Simulation summary

At the DFT-r2SCAN level, rhombohedral CsYSeTe (space group R3m) shows a hole effective mass mh* harmonically averaged over directions of 0.435 m₀. According to r2SCAN+rVV10, hexagonal NaSnAs (space group P63mc) has a hole effective mass mh* harmonically averaged over directions of 0.334 m₀.